First-principles data

compound  symmetry  case  theory  remark  m_e* [m_e]
C7H5NTe5  P-1, no. 2  -  r2SCAN+D4  doubtful: the gap is so narrow that the bands may be inverted  1.17
C10H24P2O4  C2/m, no. 12  uniaxial ε_[001] = +2%, ε_⊥ = 0  r2SCAN+D3(BJ)  -  1.96